{"formula": "Mo3Re2C4", "sg": "R3m", "case": "spin-orbit: if heavy", "xc": "the Boltzmann equation for a metal (r2SCAN, scaled by Ziman's formula, with PBEsol's spin-orbit correction)", "Ziman resistivity ρ_e-ph at T = 77 K (r²SCAN plus SOC correction, if any) [micro-ohm cm]": 3.10}
{"formula": "BeHf₂B₃", "sg": "Pmm2", "xc": "the Boltzmann equation for a metal (r2SCAN, scaled by Ziman's formula, with PBEsol's spin-orbit correction)", "Ziman resistivity ρ_e-ph at T = 77 K (r²SCAN plus SOC correction, if any) [micro-ohm cm]": 0.92}
{"formula": "ZrSi2-type hafnium disilicide", "case": "spin-orbit: if heavy", "xc": "the Boltzmann equation for a metal (r2SCAN, scaled by Ziman's formula, with PBEsol's spin-orbit correction)", "Ziman resistivity ρ_e-ph at T = 77 K (r²SCAN plus SOC correction, if any) [micro-ohm cm]": 1.93}
{"formula": "ReWVTa", "sg": "F4̄3m", "case": "spin-orbit: if heavy", "xc": "the Boltzmann equation for a metal (r2SCAN, scaled by Ziman's formula, with PBEsol's spin-orbit correction)", "Ziman resistivity ρ_e-ph at T = 77 K (r²SCAN plus SOC correction, if any) [micro-ohm cm]": 0.70}
{"formula": "Be₄AsTe₃", "sg": "I4̄2m", "case": "spin-orbit: if heavy", "xc": "the Boltzmann equation for a metal (r2SCAN, scaled by Ziman's formula, with PBEsol's spin-orbit correction)", "Ziman resistivity ρ_e-ph at T = 77 K (r²SCAN plus SOC correction, if any) [micro-ohm cm]": 4.50}
{"formula": "BiYTe", "sg": "P4/nmm", "case": "spin-orbit: if heavy", "xc": "the Boltzmann equation for a metal (r2SCAN, scaled by Ziman's formula, with PBEsol's spin-orbit correction)", "Ziman resistivity ρ_e-ph at T = 77 K (r²SCAN plus SOC correction, if any) [micro-ohm cm]": 9.10}
{"formula": "TaTiC₂", "sg": "R3̄m", "case": "spin-orbit: if heavy", "xc": "the Boltzmann equation for a metal (r2SCAN, scaled by Ziman's formula, with PBEsol's spin-orbit correction)", "Ziman resistivity ρ_e-ph at T = 77 K (r²SCAN plus SOC correction, if any) [micro-ohm cm]": 1.43}
{"formula": "ZrSiTe", "sg": "P4/nmm", "case": "spin-orbit: if heavy", "xc": "the Boltzmann equation for a metal (r2SCAN, scaled by Ziman's formula, with PBEsol's spin-orbit correction)", "Ziman resistivity ρ_e-ph at T = 77 K (r²SCAN plus SOC correction, if any) [micro-ohm cm]": 2.75}
{"formula": "HfTiC2", "sg": "R-3m", "xc": "the Boltzmann equation for a metal (r2SCAN, scaled by Ziman's formula, with PBEsol's spin-orbit correction)", "Ziman resistivity ρ_e-ph at T = 77 K (r²SCAN plus SOC correction, if any) [micro-ohm cm]": 0.83}
{"formula": "TaHfSb", "sg": "Pnma", "case": "spin-orbit: if heavy", "xc": "the Boltzmann equation for a metal (r2SCAN, scaled by Ziman's formula, with PBEsol's spin-orbit correction)", "Ziman resistivity ρ_e-ph at T = 77 K (r²SCAN plus SOC correction, if any) [micro-ohm cm]": 13.60}
{"formula": "ThBiTe", "sg": "P4/nmm", "case": "spin-orbit: if heavy", "xc": "the Boltzmann equation for a metal (r2SCAN, scaled by Ziman's formula, with PBEsol's spin-orbit correction)", "Ziman resistivity ρ_e-ph at T = 77 K (r²SCAN plus SOC correction, if any) [micro-ohm cm]": 6.57}
{"formula": "Au₄Pd₄Sb", "sg": "I4/mmm", "case": "spin-orbit: if heavy", "xc": "the Boltzmann equation for a metal (r2SCAN, scaled by Ziman's formula, with PBEsol's spin-orbit correction)", "Ziman resistivity ρ_e-ph at T = 77 K (r²SCAN plus SOC correction, if any) [micro-ohm cm]": 3.87}
{"formula": "Au₄Ag₃Pd₅", "sg": "Pmm2", "xc": "the Boltzmann equation for a metal (r2SCAN, scaled by Ziman's formula, with PBEsol's spin-orbit correction)", "Ziman resistivity ρ_e-ph at T = 77 K (r²SCAN plus SOC correction, if any) [micro-ohm cm]": 0.74}
{"formula": "RhIrAs", "sg": "F-43m", "case": "spin-orbit: if heavy", "xc": "the Boltzmann equation for a metal (r2SCAN, scaled by Ziman's formula, with PBEsol's spin-orbit correction)", "Ziman resistivity ρ_e-ph at T = 77 K (r²SCAN plus SOC correction, if any) [micro-ohm cm]": 0.83}
{"formula": "GaInHf₄C₂", "sg": "P6̄m2", "case": "spin-orbit: if heavy", "xc": "the Boltzmann equation for a metal (r2SCAN, scaled by Ziman's formula, with PBEsol's spin-orbit correction)", "Ziman resistivity ρ_e-ph at T = 77 K (r²SCAN plus SOC correction, if any) [micro-ohm cm]": 2.72}
{"formula": "Mo₃Nb₂Ta", "sg": "P3̄m1", "case": "spin-orbit: if heavy", "xc": "the Boltzmann equation for a metal (r2SCAN, scaled by Ziman's formula, with PBEsol's spin-orbit correction)", "Ziman resistivity ρ_e-ph at T = 77 K (r²SCAN plus SOC correction, if any) [micro-ohm cm]": 0.65}
{"formula": "TaHf₂Sc₃B₁₂", "sg": "P6/mmm", "case": "spin-orbit: if heavy", "xc": "the Boltzmann equation for a metal (r2SCAN, scaled by Ziman's formula, with PBEsol's spin-orbit correction)", "Ziman resistivity ρ_e-ph at T = 77 K (r²SCAN plus SOC correction, if any) [micro-ohm cm]": 0.48}
{"formula": "TiHfGe₄", "sg": "F222", "case": "spin-orbit: if heavy", "xc": "the Boltzmann equation for a metal (r2SCAN, scaled by Ziman's formula, with PBEsol's spin-orbit correction)", "Ziman resistivity ρ_e-ph at T = 77 K (r²SCAN plus SOC correction, if any) [micro-ohm cm]": 2.39}
{"formula": "Hf2NbHgB4", "sg": "P-6m2", "case": "spin-orbit: if heavy", "xc": "the Boltzmann equation for a metal (r2SCAN, scaled by Ziman's formula, with PBEsol's spin-orbit correction)", "Ziman resistivity ρ_e-ph at T = 77 K (r²SCAN plus SOC correction, if any) [micro-ohm cm]": 1.88}
{"formula": "GaInAc", "sg": "P6₃mc", "case": "spin-orbit: if heavy", "xc": "the Boltzmann equation for a metal (r2SCAN, scaled by Ziman's formula, with PBEsol's spin-orbit correction)", "Ziman resistivity ρ_e-ph at T = 77 K (r²SCAN plus SOC correction, if any) [micro-ohm cm]": 18.92}
{"formula": "antiperovskite InLu₃N", "sg": "Pm3̄m", "case": "spin-orbit: if heavy", "xc": "the Boltzmann equation for a metal (r2SCAN, scaled by Ziman's formula, with PBEsol's spin-orbit correction)", "Ziman resistivity ρ_e-ph at T = 77 K (r²SCAN plus SOC correction, if any) [micro-ohm cm]": 3.83}
{"formula": "Cu₇Pt", "sg": "Fm3̄m", "case": "spin-orbit: if heavy", "xc": "the Boltzmann equation for a metal (r2SCAN, scaled by Ziman's formula, with PBEsol's spin-orbit correction)", "Ziman resistivity ρ_e-ph at T = 77 K (r²SCAN plus SOC correction, if any) [micro-ohm cm]": 0.56}
{"formula": "ScHfN2", "sg": "I41/amd", "xc": "the Boltzmann equation for a metal (r2SCAN, scaled by Ziman's formula, with PBEsol's spin-orbit correction)", "Ziman resistivity ρ_e-ph at T = 77 K (r²SCAN plus SOC correction, if any) [micro-ohm cm]": 0.79}
{"formula": "ZrHfB₄", "sg": "P6/mmm", "case": "spin-orbit: if heavy", "xc": "the Boltzmann equation for a metal (r2SCAN, scaled by Ziman's formula, with PBEsol's spin-orbit correction)", "Ziman resistivity ρ_e-ph at T = 77 K (r²SCAN plus SOC correction, if any) [micro-ohm cm]": 0.35}
{"formula": "TiHfB₄", "sg": "P6/mmm", "case": "spin-orbit: if heavy", "xc": "the Boltzmann equation for a metal (r2SCAN, scaled by Ziman's formula, with PBEsol's spin-orbit correction)", "Ziman resistivity ρ_e-ph at T = 77 K (r²SCAN plus SOC correction, if any) [micro-ohm cm]": 0.32}
{"formula": "In₃ScNa₂Te₆", "sg": "R3̄m", "case": "spin-orbit: if heavy", "xc": "the Boltzmann equation for a metal (r2SCAN, scaled by Ziman's formula, with PBEsol's spin-orbit correction)", "Ziman resistivity ρ_e-ph at T = 77 K (r²SCAN plus SOC correction, if any) [micro-ohm cm]": 13.71}
{"formula": "ScHfAu4", "sg": "C2/m", "case": "spin-orbit: if heavy", "xc": "the Boltzmann equation for a metal (r2SCAN, scaled by Ziman's formula, with PBEsol's spin-orbit correction)", "Ziman resistivity ρ_e-ph at T = 77 K (r²SCAN plus SOC correction, if any) [micro-ohm cm]": 4.79}
{"formula": "Pd₄Ta₃Mg₃", "sg": "P4/mmm", "case": "spin-orbit: if heavy", "xc": "the Boltzmann equation for a metal (r2SCAN, scaled by Ziman's formula, with PBEsol's spin-orbit correction)", "Ziman resistivity ρ_e-ph at T = 77 K (r²SCAN plus SOC correction, if any) [micro-ohm cm]": 3.85}
{"formula": "Al₄Hf₄C₇", "sg": "P3̄m1", "case": "spin-orbit: if heavy", "xc": "the Boltzmann equation for a metal (r2SCAN, scaled by Ziman's formula, with PBEsol's spin-orbit correction)", "Ziman resistivity ρ_e-ph at T = 77 K (r²SCAN plus SOC correction, if any) [micro-ohm cm]": 2.34}
{"formula": "Ga₄ZnTaHfGe", "sg": "P2", "case": "spin-orbit: if heavy", "xc": "the Boltzmann equation for a metal (r2SCAN, scaled by Ziman's formula, with PBEsol's spin-orbit correction)", "Ziman resistivity ρ_e-ph at T = 77 K (r²SCAN plus SOC correction, if any) [micro-ohm cm]": 2.88}
{"formula": "Bi₂Zn₂Cs", "sg": "I4/mmm", "case": "spin-orbit: if heavy", "xc": "the Boltzmann equation for a metal (r2SCAN, scaled by Ziman's formula, with PBEsol's spin-orbit correction)", "Ziman resistivity ρ_e-ph at T = 77 K (r²SCAN plus SOC correction, if any) [micro-ohm cm]": 9.16}
{"formula": "Rh₂Sb", "sg": "Fm3̄m", "case": "spin-orbit: if heavy", "xc": "the Boltzmann equation for a metal (r2SCAN, scaled by Ziman's formula, with PBEsol's spin-orbit correction)", "Ziman resistivity ρ_e-ph at T = 77 K (r²SCAN plus SOC correction, if any) [micro-ohm cm]": 0.97}